Cu2CdSnO4 [#164] (at 1 GPa) was studied in PBE, where its theoretical band gap equals 0.00 eV.